Formula  Space group  Method  Remark  Energy of formation [eV per atom]
GaNbO4 (gallium niobate)  I41md  DFT (r2SCAN)  -  -2.52
Sc4GaN5  Immm  optB88-vdW  doubtful: it includes the strain energy of another functional's geometry  -1.82
In3Ga3As4Bi2  P3m1  DFT (LDA)  doubtful: it includes the strain energy of another functional's geometry  -0.09
In7As2Sb5  R3m  DFT (PBEsol)  -  -0.09
titanium niobium sulfide (TiNb3S8)  C2/m  DFT (LDA)  -  -1.47
Ti-Ag-Zn-Ga compound TiAgZnGa  P4mm  DFT (r2SCAN)  -  -0.20
CdSnO3  Cmcm  r2SCAN+rVV10  -  -1.65
lead tin sulfide (Pb2SnS3)  Immm  SG4  -  -0.47